Simulation summary

a single Pd adatom at a B step (with a triangular microfacet) of Zn(0001) | transition-state theory on r²SCAN+rVV10 (remark: this method missed its lab check on barriers; the adatom is metastable, as it's lower once it enters or rearranges the surface; the prefactor is assumed, and may be tenfold off; only a scale, as the barrier is under 3 kT) | rate per path of hopping along the step's foot (400 °C) 1.6e+11 s⁻¹
amorphous In-Zn oxide (In:Zn = 5:1), O atom (bonded to 4 In; 2.95 Å from the defect) at interstitial H (charge -1; as a hydroxyl; nearest metals Zn at 2.5 Å, In at 2.6 Å, In at 2.6 Å, In at 2.7 Å and In at 3.1 Å) | r2SCAN (remark: such values missed their lab check; a learned potential made the glass; it may ionize in a larger cell; metals trap two of the electrons, and in HSE06 such forms are almost never as stable as charge +1; includes a lasting rearrangement of the glass) | quadrupole coupling C_Q of ¹⁷O 3.02 MHz | field-gradient asymmetry η 0.34
tetragonal copper dialuminide (CuAl2) (I4/mcm), random substitution of aluminum by molybdenum, 11.9 per 100 lattice sites, or 18% of the Al sites, atoms at rest, averaged over directions | PBEsol + Kubo-Greenwood (remark: a cell changed shape, which a film might not allow) | residual resistivity 132 μΩ cm | residual resistivity per defect concentration 11 μΩ cm per % of sites
Ca-Hf co-doped wurtzite Al0.67Sc0.33N with 4.17% Ca and 4.17% Hf on the cation sites, stress-free, one quasi-random Al28Sc16Hf2Ca2N48 cell, uniform polarization reversal through the layered hexagonal structure | r2SCAN (remark: not checked against measurements) | switching barrier 74.1 meV per formula unit | energy of the reversed state relative to the start, with the dopants left in place 12.5 meV per formula unit | spontaneous polarization (half the charge switched along c) 104.7 μC/cm²
rhombohedral indium gallium zinc oxide (ZnInGaO4) (R3m), Be_Zn, ordered model, neutral, 1e20 defects/cm³ | HSE06 (partly with r²SCAN force constants) + T-matrix and Boltzmann transport (remark: the same calculation in r2SCAN missed its lab check; the real, disordered material conducts heat much less well) | mean phonon-defect scattering rate from the mass change alone (1.5 THz) 0.31 ns⁻¹
CH3OH(ads) → CH3(ads) + OH(ads) on Cl-covered Ir(111), initial Cl coverage 7.8 atoms nm⁻², 1.03 nm² cell | harmonic transition-state theory on r²SCAN+rVV10//rev-vdW-DF2 (remark: the same calculation in rev-vdW-DF2 missed its lab check on clean surfaces' barriers; the layer rearranges into a higher form than its reference, and a lower one may exist; the search may have missed a lower arrangement of the layer; a lower path, on which other bonds change too, may exist) | log10 of the forward rate constant in s⁻¹ (200 °C) -16.7 | log10 of the forward rate constant in s⁻¹ (300 °C) -11.5 | log10 of the forward rate constant in s⁻¹ (400 °C) -7.8 | log10 of the backward rate constant in s⁻¹ (300 °C, per site at unit coverages) -6.2
hydroxylated anatase TiO2(001) with 4.7 terminal OH/nm², reaction O-H* + Ti(OEt)4 → O-Ti(OEt)3* + EtOH (first ligand exchange), 1.28 nm² cell | RPBE//r²SCAN+rVV10 (remark: r2SCAN+rVV10 missed its lab check on barriers; no saddle was found; other bonds change too; the barrier from the intact adsorbed state is unknown; the path ends above the lowest product, and the step's own rise may be far lower; the path is probably at a poor site) | overall barrier (largest rise from any state to a later one, desorption included) 0.56 eV
a-In–Ga–Zn–O with cation ratio In:Ga:Zn = 2:1:3, In atom (neighbours O at 2.10, 2.10, 2.11, 2.14 and 2.28 Å; nearest metal In at 3.11 Å; 2.84 Å from the defect) at an O vacancy (charge +2; the missing O was bonded to 2 In and 1 Zn; nearest metals Zn at 2.3 Å, In at 2.3 Å, In at 2.8 Å, In at 3.1 Å and In at 3.2 Å) | r2SCAN (remark: not checked against measurements; a learned potential made the glass; without the cell's charged background, about 0.2 eV higher per unit of positive charge; with the core hole its sign may differ) | initial-state In 1s binding-energy shift (relative to its element's mean in the defect-free film) 0.38 eV | initial-state In 1s binding-energy shift (relative to the same atom without the defect) 0.27 eV
gallium nitride (GaN), Be_i–Li_Ga center, charge +1, spin 1/2, about Cs symmetry, nucleus: Ga with 4 N at 1.94 to 1.95 Å, 3.49 Å from the atom with the most spin | DD-PBE0 on HSE06 geometries | quadrupole coupling eQVzz/h of ⁶⁹Ga -2.28 MHz | net spin on the atom (in its Voronoi cell) -0.002 electrons
an α-In2Se3-type monolayer of In2SeTe2 (Te-In-Se-In-Te from the bottom), in a form with sixfold metals and the middle anion off-centre, on its own relaxed lattice | LDA (remark: not checked against measurements; the gap closes away from the polar form, so it's sensitive to the k-mesh) | energy relative to the polar form 63.78 meV per 5-atom cell
a-In–Ga–Zn–O with cation ratio In:Ga:Zn = 2:3:1, O atom (bonded to 2 In and 1 Ga at 1.84 to 2.10 Å), defect-free, quenched sample 7 | LAK on r²SCAN geometries (remark: such values missed their lab check; a learned potential made the glass) | quadrupole coupling C_Q of ¹⁷O 3.62 MHz
Zn2 cluster adsorbed on clean RuO2(110), lowest heaped or upright form | PBEsol (remark: the slab's magnetism may be an artefact) | shortest Zn-Zn distance within the cluster 2.42 Å | shortest distance to a surface O atom 1.92 Å | net Bader charge on the cluster 1.00 e | net Hirshfeld spin moment on the cluster 0.0 μB | adhesion energy against the free cluster frozen in this shape (positive if bound) 1.64 eV
clean (2 × 1) Si(001) surface, band of the Ge-Si stretch of SiH3 bonded to Ge (one mode per cell) at the reacting site after the step SiH4(g) → SiH3* + H* (at neighbouring atoms of two dimers in one row (bare Ge and bare Ge)), 2.4 nm² cell | rev-vdW-DF2 (remark: the product may have lower forms) | mean length of the stretching bonds 2.387 Å
B_Ta in a-Ta75Si25, mean over sites | PBEsol on r²SCAN geometries (remark: not checked against measurements; a learned potential made the glass; some hops differ from the host atom's; sites were chosen for an easy hop of the host's atom) | binding energy to a neighbouring Ta vacancy (positive if they attract) -0.12 eV | activation energy of the vacancy hop relative to Ta's own (barrier difference less binding) 0.73 eV
gaseous TiCl3(dmae), name: trichloro(2-dimethylaminoethoxo)titanium | ωB97M-V//ωB97X-D3(BJ) | N 2p share of the orbital emptied by vertical ionization 43 % | Cl 3p share of the orbital emptied by vertical ionization 30 % | H 1s share of the orbital emptied by vertical ionization 12 % | C 2p share of the orbital emptied by vertical ionization 6 % | root-mean-square radius of the orbital emptied by vertical ionization 2.3 Å
F/AlN(0001) at θ = 0.75 F per surface Al, surface Al atom (bonded to 3 N and F; 1.8 Å below the adsorbate-free surface's top heavy atom) beside intact adsorbed pyridine, coverage 1.00 per nm² | r²SCAN ΔSCF on r²SCAN+rVV10 geometries (remark: its lab check passed, but had no case like this; the slab has an unscreened polarization field; the slab's own field lowers the top's lines by roughly 0.55 eV against the substrate's; a bond of the surface opens) | core-level Al 2p3/2 binding-energy shift (relative to the substrate's own line) 0.77 eV | initial-state part of the Al 2p3/2 shift (relative to the substrate's own line) 0.48 eV